First-principles data

formula; system; theory; remark; initial-state Zn 1s binding-energy shift (relative to its element's mean in the defect-free film) [eV]; initial-state Zn 1s binding-energy shift (relative to the same atom without the defect) [eV]
amorphous InGaZnO4 of low density (5.53 g/cm³); "Zn atom (bonded to 4 O; 2.81 Å from the defect) at interstitial H (charge +1; as a hydroxyl; nearest metals Zn at 2.3 Å, Ga at 2.5 Å, In at 2.6 Å, Zn at 2.8 Å and In at 2.9 Å)"; DFT (r2SCAN); "not checked against measurements; a learned potential made the glass; without the cell's charged background, about 0.2 eV higher per unit of positive charge; with the core hole its sign may differ"; -0.09; 0.12